Calculated properties

formula & space group & theory & result \\
\hline
Ca$_{2}$Ni$_{3}$O$_{8}$ & C2/m & r²SCAN+U & mean Bader basin volume V$_{Bader}$ of Ca 12.0 Å³; mean Bader basin volume V$_{Bader}$ of Ni 6.8 Å³; mean Bader basin volume V$_{Bader}$ of O 12.4 Å³ \\
Ba5GaI5 & C2/m & r²SCAN+rVV10 & mean Bader basin volume V$_{Bader}$ of Ba 32.0 Å³; mean Bader basin volume V$_{Bader}$ of Ga 58.4 Å³; mean Bader basin volume V$_{Bader}$ of I 57.2 Å³ \\
BaS$_{4}$SnZn & Fdd2 & r²SCAN+rVV10 & mean Bader basin volume V$_{Bader}$ of Ba 26.7 Å³; mean Bader basin volume V$_{Bader}$ of Zn 13.5 Å³; mean Bader basin volume V$_{Bader}$ of Sn 18.1 Å³; mean Bader basin volume V$_{Bader}$ of S 31.1 Å³ \\
Co$_{2}$Ga$_{3}$Y$_{3}$ & Cmcm & r2SCAN meta-GGA & mean Bader basin volume V$_{Bader}$ of Y 16.8 Å³; mean Bader basin volume V$_{Bader}$ of Co 18.8 Å³; mean Bader basin volume V$_{Bader}$ of Ga 23.1 Å³ \\
As$_{4}$MgZr$_{3}$ & Cmmm & r2SCAN meta-GGA & mean Bader basin volume V$_{Bader}$ of Mg 5.9 Å³; mean Bader basin volume V$_{Bader}$ of Zr 14.5 Å³; mean Bader basin volume V$_{Bader}$ of As 28.6 Å³ \\
Al$_{5}$IrY & P4/mmm & r2SCAN meta-GGA & mean Bader basin volume V$_{Bader}$ of Y 15.4 Å³; mean Bader basin volume V$_{Bader}$ of Ir 41.7 Å³; mean Bader basin volume V$_{Bader}$ of Al 13.9 Å³ \\
BiCa$_{3}$N & P6$_{3}$/mmc & r²SCAN+rVV10 & mean Bader basin volume V$_{Bader}$ of Ca 15.1 Å³; mean Bader basin volume V$_{Bader}$ of Bi 59.5 Å³; mean Bader basin volume V$_{Bader}$ of N 17.7 Å³ \\
Cl$_{4}$H$_{4}$InN & I4$_{1}$/a & r²SCAN+rVV10 & mean Bader basin volume V$_{Bader}$ of N 14.9 Å³; mean Bader basin volume V$_{Bader}$ of H 2.9 Å³; mean Bader basin volume V$_{Bader}$ of In 16.0 Å³; mean Bader basin volume V$_{Bader}$ of Cl 33.5 Å³ \\